DFT results

We ran r²SCAN+rVV10 on La2YIn3Te6 (C2/m) and found that its a-axis electron effective mass is 0.44 m0, its effective mass of electrons along the crystallographic b axis is 0.68 m0 and its m$_{e}$* (⊥ ab) is 1.9 m0. When BiNiIrO6 (P42nm) is calculated with r²SCAN+U, the in-plane electron effective mass m*$_{ab}$ is 0.71 m0 and the electron mass parallel to the c-axis is 0.51 m0. We ran r²SCAN+rVV10 on BaYAgSe3 (P21/m) and found that its effective mass of electrons along the crystallographic b axis is 0.31 m0, its electron effective mass at 5° from the a axis is 0.37 m0 and its m$_{e}$* (5° from c*) is 2.5 m0. We ran DFT (r2SCAN) on Li$_{2}$TaNbO$_{6}$ (R3, #146) and found that its in-plane electron effective mass m*$_{ab}$ is 2.5 m0 and its electron mass parallel to the c-axis is 1.2 m0. We ran r²SCAN+rVV10 on Cs4La3NpS8 (R-3m) and found that its in-plane electron effective mass m*$_{ab}$ is 0.57 m0 and its electron mass parallel to the c-axis is 0.68 m0. We ran r²SCAN+rVV10 on SrLaAsO (Pmc2$_{1}$, #26) and found that its electron mass parallel to the c-axis is 0.28 m0, its a-axis electron effective mass is 0.35 m0 and its effective mass of electrons along the crystallographic b axis is 0.55 m0. We ran DFT (r2SCAN) on Cm$_{4}$Se$_{7}$S (P1, #1) and found that its electron effective mass at 3° from the a axis is 0.35 m0, its m$_{e}$* at 3° from b is 0.41 m0 and its electron mass parallel to the c-axis is 0.61 m0. We ran r²SCAN+rVV10 on RbLaSiS4 (Pnma) and found that its effective mass of electrons along the crystallographic b axis is 1.1 m0 and its electron mass parallel to the c-axis is 1.9 m0. We ran r²SCAN+rVV10 on CsTlPb2Cl6 (Amm2) and found that its a-axis electron effective mass is 0.17 m0, its effective mass of electrons along the crystallographic b axis is 1.3 m0 and its electron mass parallel to the c-axis is 4.1 m0. When YScCS (P6$_{3}$mc, #186) is calculated with DFT (r2SCAN), the in-plane electron effective mass m*$_{ab}$ is 0.26 m0 and the electron mass parallel to the c-axis is 0.75 m0. We ran r²SCAN+U on Na$_{2}$LiNiCl$_{6}$ (P1, #1) and found that its conduction-band effective mass at 8° from [1−10] is 4.5 m0, its conduction-band effective mass at 9° from [111] is 14 m0 and its m$_{e}$* (24° from c*) is 44 m0. We ran DFT (r2SCAN) on Li$_{10}$Mg$_{4}$O$_{9}$ (P4$_{2}$/nmc, #137) and found that its in-plane electron effective mass m*$_{ab}$ is 0.63 m0 and its electron mass parallel to the c-axis is 0.53 m0.